Task: estimate the r2SCAN+SOC result for neutral interstitial silver (Ag_i) in Ba2MgAg3Zn4 in P-4m2 (30-atom host supercell).
Answer: density of states within about 0.4 eV of the Fermi level 0.519 states/eV per atom

Q: What does hybrid DFT (HSE06) give for yttrium incorporated on the indium sublattice (YIn) (6-fold site) in Ni2In3 in P-3m1 (16.7% Y doping)?
A: The density of states within about 0.4 eV of the Fermi level is 0.301 states/eV per atom.

Task: estimate the DFT (r2SCAN) result for MnZnFe4O8 in F-43m.
Answer: density of states within about 0.4 eV of the Fermi level 0.308 states/eV per atom, spin polarisation near the Fermi level 40.00 % and largest spin moment on one atom 4.212 μB

Task: estimate the DFT (LDA) result for LaCoIn5 in P4/mmm.
Answer: density of states within about 0.4 eV of the Fermi level 0.501 states/eV per atom

Task: estimate the MS-B86bl result for BaCaCu2Si2 in P-3m1 (remark: doubtful).
Answer: density of states within about 0.4 eV of the Fermi level 0.532 states/eV per atom

Task: estimate the EV93 result for Sn3Si3CGe5 in Cm.
Answer: density of states within about 0.4 eV of the Fermi level 0.036 states/eV per atom

Q: What does r2SCAN+D3(BJ) give for V2Pt2SSe7 in Pm (remark: doubtful: the average over energy may be far from the value at the Fermi level itself, and can even change the other way)?
A: The density of states within about 0.4 eV of the Fermi level is 0.262 states/eV per atom.

Task: estimate the hybrid DFT (HSE06) result for hafnium incorporated on the molybdenum sublattice (HfMo) (site 1 of 2) in molybdenum mononitride (MoN) in P6_3/mmc (1 in every 36 substituted).
Answer: density of states within about 0.4 eV of the Fermi level 0.290 states/eV per atom

Q: What does hybrid DFT (HSE06) give for NbW7 in R-3m?
A: The density of states within about 0.4 eV of the Fermi level is 0.306 states/eV per atom.

Q: What does DFT (PBEsol) give for cobalt incorporated on the vanadium sublattice (Co_V) in Cr3Si-type V3Pt (1 in every 24 substituted)?
A: The density of states within about 0.4 eV of the Fermi level is 1.203 states/eV per atom.

Task: estimate the DFT (PBEsol) result for a neutral oxygen interstitial (O_i) in YSc7 in Fm-3m (32-atom host supercell).
Answer: density of states within about 0.4 eV of the Fermi level 1.667 states/eV per atom

Task: estimate the optB88-vdW result for a neutral oxygen interstitial (O_i) in beta-RhBi2 (24-atom host supercell).
Answer: density of states within about 0.4 eV of the Fermi level 0.420 states/eV per atom

Q: What does DFT (PBEsol) give for phosphorus incorporated on the nitrogen sublattice (PN) (site 3 of 4) in NbW4CN4 in P3m1 (25% P doping)?
A: The density of states within about 0.4 eV of the Fermi level is 0.458 states/eV per atom.

Task: estimate the hybrid DFT (HSE06) result for Ti4AgC3 in P6_3/mmc.
Answer: density of states within about 0.4 eV of the Fermi level 0.320 states/eV per atom, shear modulus (Hill average) 94.59 GPa, Young's modulus (Hill average) 239.9 GPa, elastic constant C11 402.4 GPa, elastic constant C12 103.4 GPa and elastic constant C13 64.70 GPa

Q: What does DFT (LDA) give for Zr2VCN2 in P3m1?
A: The density of states within about 0.4 eV of the Fermi level is 0.438 states/eV per atom.

Q: What does mBEEF give for a neutral Au-on-Se antisite in AuTeSe in P2/c (24-atom cell)?
A: The density of states within about 0.4 eV of the Fermi level is 0.291 states/eV per atom.

Task: estimate the hybrid DFT (HSE06) result for a neutral As-on-N antisite in In2Al2NAs3 in Amm2 (32-atom cell).
Answer: density of states within about 0.4 eV of the Fermi level 0.074 states/eV per atom

Task: estimate the r2SCAN+rVV10 result for a neutral indium monovacancy (VIn) (next to 1 Co and 8 In) in CoIn8 in P31m (27-atom host supercell).
Answer: density of states within about 0.4 eV of the Fermi level 0.523 states/eV per atom

Task: estimate the DFT (PBEsol) result for LaHfAu2Ga2 in Amm2.
Answer: density of states within about 0.4 eV of the Fermi level 0.612 states/eV per atom

Task: estimate the hybrid DFT (HSE06) result for Ta7Mo in C2/m.
Answer: density of states within about 0.4 eV of the Fermi level 0.961 states/eV per atom

Task: estimate the optPBE-vdW result for Ni substituting for Pd in Heusler ScPd2In in Fm-3m (1 in 16).
Answer: density of states within about 0.4 eV of the Fermi level 0.565 states/eV per atom

Task: estimate the optB86b-vdW result for antimony incorporated on the silicon sublattice (SbSi) in Sc2AlSi2 in C2/m (1 in every 12 substituted).
Answer: density of states within about 0.4 eV of the Fermi level 0.458 states/eV per atom

Task: estimate the DFT (PBEsol) result for Ta3MoN2 in P3m1.
Answer: density of states within about 0.4 eV of the Fermi level 0.500 states/eV per atom

Task: estimate the DFT (PBEsol) result for In substituting for Au in A15 Ta3Au in Pm-3n (1 in 8).
Answer: density of states within about 0.4 eV of the Fermi level 1.080 states/eV per atom